Calculated properties

GeO<sub>2</sub> glass, reaction Ge-O + H2 → Ge-H + H-O of one molecule with one Ge-O bond, at one 1.75 Å bond picked as typical, with the attacked Ge bonded to 4 O, and the leaving O to 2 Ge at an angle of 132° to the bond, with the molecule beside it, before it reacts by r²SCAN+rVV10 (remark: a learned potential made the glass) -> net charge on the attacked Ge by Bader partitioning 2.50 e, Bader charge on the leaving O atom -1.26 e, Bader charge q of the attacking H from the incoming molecule -0.01 e, Bader charge on the transferred H atom 0.01 e
GeS<sub>2</sub> glass, reaction Ge-S + H2O → Ge-OH + H-S of one molecule with one Ge-S bond, at one 2.22 Å bond picked as typical, with the attacked Ge bonded to 4 S, and the leaving S to 2 Ge at an angle of 100° to the bond, in the product by r²SCAN+rVV10 (remark: a learned potential made the glass) -> net charge on the attacked Ge by Bader partitioning 1.65 e, Bader charge on the leaving S atom -0.50 e, Bader charge of the oxygen from the molecule -1.24 e, Bader charge on the transferred H atom 0.21 e